Within r2SCAN+rVV10, V3Te4Se2 (C2/m) is found to have a theoretical E_g (with SOC) of 0.00 eV.